First-principles data

## orthorhombic WVO<sub>4</sub> (space group Pmn2<sub>1</sub>, #31)
GGA-PBEsol results
remark: doubtful
volume per atom: 10.4 Å3/atom